| crystal | case | functional | remark | result |
|---|---|---|---|---|
| reaction Rh(CH2CHCHCH2)(Cp)* → Rh(CH2CHCHCH2)* + (Cp)* on Rh(111) | - | optB88-vdW//rev-vdW-DF2 | the same calculation in rev-vdW-DF2 missed its lab check; the saddle has no imaginary mode on a rigid slab; the top lies below the separated reactants or products | activation barrier from the adsorbed reactant -0.02 eV; energy of the transition state relative to the gas-phase reactant -2.82 eV |
| the reaction SiBr3CH3* → SiBr2CH3* + Br* on Si-terminated C54-TiSi2(111) | - | optB88-vdW//rev-vdW-DF2 | the same calculation in rev-vdW-DF2 missed its lab check | activation barrier from the adsorbed reactant 0.54 eV; energy of the transition state relative to the gas-phase reactant -0.06 eV |
| the reaction RuCp2* → Ru(cyclo[CCHCHCHCH])(Cp)* + H* on Ru(0001) precovered with 1.9 (Cp) per nm² | 1.59 nm² cell | optB88-vdW//rev-vdW-DF2 | the same calculation in rev-vdW-DF2 missed its lab check on clean surfaces' barriers | activation barrier from the adsorbed reactant 0.17 eV |
| the reaction cyclo[C(CHCH3)CHCHCHCH]* → cyclo[C(CCH3)CHCHCHCH]* + H* on Al/Ni-terminated NiAl(110) | - | RPBE//rev-vdW-DF2 | the reactant is unbound in this method, so this means little | activation barrier from the adsorbed reactant 1.13 eV |
| the reaction MoH2Cp2* → MoHCp2* + H* on Mo(110) precovered with 1.1 (Cp) per nm² | 1.75 nm² cell | r²SCAN+rVV10//rev-vdW-DF2 | the same calculation in rev-vdW-DF2 missed its lab check on clean surfaces' barriers; it may split as it lands; the barrier may be far too high, as the path may not begin at the reactant's lowest pose; only an estimate, as no saddle converged | activation barrier from the adsorbed reactant 0.40 eV |
| reaction MoH2Cp2* → MoH2(cyclo[CCHCHCHCH])(Cp)* + H* on Si-terminated hexagonal MoSi2(10-11) | - | RPBE//rev-vdW-DF2 | - | activation barrier from the adsorbed reactant 1.31 eV; energy of the transition state relative to the gas-phase reactant 1.34 eV |
| CH2CHC(ads) → CHCHC(ads) + H(ads) on Al-terminated θ-phase CuAl2(001) | - | RPBE//rev-vdW-DF2 | - | activation barrier from the adsorbed reactant 1.49 eV |
| reaction CN* → C* + N* on N-terminated ε-TaN(10-11) | - | rev-vdW-DF2 | this method missed its lab check | activation barrier from the adsorbed reactant 2.24 eV |